Simulation summary

r2SCAN+U gives the (010) surface of rubidium hexafluorouranate(IV) (Cmcm, orthorhombic) (top layer 2 F, then 2 Rb) a mean in-plane tensile surface stress of 0.1 N/m.

DFT (r2SCAN) gives the (001) surface of TiSc₄N₄ (I4/m, tetragonal) (top layer TiSc4N4, then TiSc4N4) a mean in-plane tensile surface stress of 3.2 N/m.

DFT (r2SCAN) gives the (110) surface of NaCl-type indium monoselenide (top layer InSe, then InSe) a mean in-plane tensile surface stress of 1.1 N/m.

DFT (r2SCAN) gives the (10-10) surface of AgYbSi (P-62m, hexagonal) (top layer a half-occupied layer of AgYbSi, then Ag) a mean in-plane tensile surface stress of 0.3 N/m.

DFT (r2SCAN) predicts that the (10-10) surface of CoNiAsO₆ (P-31c, trigonal) (top layer CoO₂ (out of CoAsO₄), then AsO₂ (out of CoAsO₄) and Ni₂O₄) has a mean in-plane tensile surface stress of 0.0 N/m.

r2SCAN+U gives the (101) surface of CoBa₂Ge₂O₇ (P-42₁m, tetragonal) (top layer O (out of GeO), then Ba, 2 O, Ge (out of GeO) and CoO) a mean in-plane tensile surface stress of 0.1 N/m.

DFT (r2SCAN) gives the (21-34) surface of La6SbO12 (R-3) (ending in 2 O over La6SbO8) a mean in-plane tensile surface stress of 0.6 N/m.

DFT (r2SCAN) predicts that the (010) surface of La2MgIrO6 (P21/c) (ending in 2 O over La) has a mean in-plane tensile surface stress of 1.6 N/m.